Computed values

crystal  case  functional  remark  initial-state In 1s binding-energy shift (relative to its element's mean in the defect-free film) [eV]  initial-state In 1s binding-energy shift (relative to the same atom without the defect) [eV]
amorphous InGaZnO4  In atom (bonded to 5 O; 3.97 Å from the defect) at interstitial H (charge -1; as a hydroxyl; nearest metals Ga at 2.4 Å, Ga at 2.4 Å, Zn at 2.6 Å, Zn at 3.1 Å and Zn at 3.1 Å)  DFT (r2SCAN)  not checked against measurements; a learned potential made the glass; metals trap two of the electrons, and in HSE06 such forms are almost never as stable as charge +1; includes a lasting rearrangement of the glass; without the cell's charged background, about 0.2 eV higher per unit of positive charge; with the core hole its sign may differ  -0.33  0.09
non-crystalline In-Zn oxide of metal composition In:Zn = 1:1  In atom (bonded to 5 O; 3.84 Å from the defect) at an O vacancy (charge +2; the missing O was bonded to 3 In and 1 Zn; nearest metals In at 2.1 Å, Zn at 2.5 Å, In at 2.6 Å, In at 2.6 Å and In at 3.5 Å)  DFT (r2SCAN)  not checked against measurements; a learned potential made the glass; includes a lasting rearrangement of the glass; without the cell's charged background, about 0.2 eV higher per unit of positive charge; with the core hole its sign may differ  -0.06  -0.18